Simulation summary

[LDA] Fe2CoPt (Cmcm): density of states N(E) averaged over approximately EF ± 0.2 eV = 0.873 states/eV per atom, degree of spin polarisation around EF = -46.55 %, largest local spin magnetic moment μ_spin = 2.684 μ_B
[LDA] orthorhombic TaW₂ (Fmmm), +0.75% (001) biaxial strain: density of states N(E) averaged over approximately EF ± 0.2 eV = 0.435 states/eV per atom, mean carrier speed at the Fermi energy = 8.092 10⁵ m/s, elastic strain energy = 2.399 meV/atom, avg. in-plane stress (+ = tension) = 3.180 GPa
[PBE+D3+SOC] cubic LiMgIn₂ (F4̄3m): density of states N(E) averaged over approximately EF ± 0.2 eV = 0.488 states/eV per atom, mean carrier speed at the Fermi energy = 9.265 10⁵ m/s
[RPBE] Re₂VS₄Se₂, free-standing 2D crystal: density of states N(E) averaged over approximately EF ± 0.2 eV = 0.361 states/eV per atom
[r²SCAN] Nb4P2O (P-6m2), on the lattice of V4P2O: density of states N(E) averaged over approximately EF ± 0.2 eV = 0.617 states/eV per atom
[GGA-PBEsol] HfTi2N3 (P-3m1): density of states N(E) averaged over approximately EF ± 0.2 eV = 0.354 states/eV per atom
[GGA-PBEsol] In2GeGa2Te5 (R3m): density of states N(E) averaged over approximately EF ± 0.2 eV = 0.399 states/eV per atom
[GGA-PBEsol] Ge-II: density of states N(E) averaged over approximately EF ± 0.2 eV = 0.389 states/eV per atom, mean carrier speed at the Fermi energy = 13.58 10⁵ m/s